Computed values

r²SCAN predicts that GaAl2As2Sb [Imm2] (+1.2% biaxial strain in the (010) plane) has a maximum first-shell bond length around aluminum of 2.670 angstrom and an out-of-plane strain ε$_⊥$ for the (010) orientation of -0.650 %.
r²SCAN predicts that Sc3Pt2Al [Immm] (-2% biaxial strain in the (001) plane) has a maximum first-shell bond length around aluminum of 3.152 angstrom and an out-of-plane strain ε$_⊥$ for the (001) orientation of 1.883 %.